First-principles data

interstitial H near the interface of nitrided SiO2 on 4H-SiC(11-20), 6.8 Å into the 4H-SiC from interface 2, bonded to 1 C at charge +1, bonded to 4 Si at charge -1
functional: DFT-r2SCAN
remark: one site in one model; a metastable level in HSE06; the same calculation in HSE06 missed its lab check
(+1/0) charge transition level above the VBM of 4H-SiC: 1.93 eV
(0/-1) charge transition level above the VBM of 4H-SiC: 0.84 eV